Within HSE06 with spin-orbit coupling, löllingite-type ruthenium diarsenide (r²SCAN-relaxed geometry) is found to have a calculated band gap of 1.0 eV. Experiment gives it an optical gap of 0.8 eV (300 K, direct, approximate).